Formula & Space group & Case & Theory & Result \\
\hline
orthorhombic Sr$_{2}$AuAg$_{3}$Al$_{4}$ & C222 & $\mathrm{Si_{Al}}$ center (site 2 of 3), substituted fraction x = 1/12 & PBEsol & density of electronic states g(E) within roughly 0.4 eV on either side of the Fermi level 0.454 states/eV per atom \\
rhombohedral Au$_{3}$In$_{3}$Sb & R$\bar{3}$ & $\mathrm{Pb_{In}}$ center, substituted fraction x = 1/12 & HSE06 & density of electronic states g(E) within roughly 0.4 eV on either side of the Fermi level 0.319 states/eV per atom \\
trigonal IrCoPbO$_{6}$ & P312 & $\mathrm{O_{i}}^{0}$ center, 27-site supercell & HSE06 & density of electronic states g(E) within roughly 0.4 eV on either side of the Fermi level 0.086 states/eV per atom; spin polarisation in the vicinity of the Fermi level -4.47 %; maximum spin magnetic moment on a single atom 1.133 μB \\
monoclinic Sn$_{3}$Ge$_{4}$Si$_{5}$ & Cm & - & LDA & density of electronic states g(E) within roughly 0.4 eV on either side of the Fermi level 0.101 states/eV per atom \\